{"formula": "rubidium zinc aluminum sulfide (RbZn2AlS4)", "sg": "I-42m", "xc": "vdW-DF-cx", "me* [m_0]": 0.19}